Within r2SCAN+rVV10 shifted to the HSE06 gap, LaLi2PuSe4 (P2/m, monoclinic) is found to have a Δn at 589 nm of 0.326.
Cu2H2NaO10Se2 (C2/m, monoclinic) was studied in r2SCAN shifted to the HSE06 gap, where its Δn at 589 nm equals 1.039.